Simulation summary

According to optB88-vdW//rev-vdW-DF2, the Si<sub>2</sub>H<sub>6</sub>* → 2 SiH<sub>3</sub>* step on Mo(110) bearing an adlayer of 2.7 N(CH<sub>3</sub>)<sub>2</sub>/nm² (supercell area of 1.12 nm²) (remark: the same calculation in rev-vdW-DF2 missed its lab check on clean surfaces' barriers; only an estimate, as no saddle converged; a reactant or product has no intact minimum) has an E<sub>a</sub> of the reverse step, with the products adsorbed apart as the reference of 3.87 eV and an apparent activation barrier, referenced to the gas-phase reactant of -0.36 eV.